| compound | symmetry | theory | remark | bulk-to-shear modulus ratio | longitudinal speed of sound [km s⁻¹] | vt [km s⁻¹] | Debye-averaged speed of sound [km s⁻¹] | characteristic Debye temperature Θ [K] | amorphous limit of the lattice thermal conductivity [W/(m·K)] |
|---|---|---|---|---|---|---|---|---|---|
| KNd(SO4)2·H2O | No. 14 | r2SCAN | - | 1.89 | 4.33 | 2.41 | 2.69 | 341 | 0.93 |
| Ca1 Rh1 Zr1 | No. 129 | r2SCAN | metallic, and in good metals electrons carry most of the heat | 3.77 | 4.09 | 1.81 | 2.04 | 209 | 0.50 |
| Hf2 In1 Sb3 | No. 115 | r2SCAN | metallic, and in good metals electrons carry most of the heat | 1.86 | 4.08 | 2.28 | 2.54 | 264 | 0.58 |
| C11H16NO5P | No. 4 | r²SCAN+rVV10 | - | 2.21 | 4.28 | 2.27 | 2.54 | 361 | 1.1 |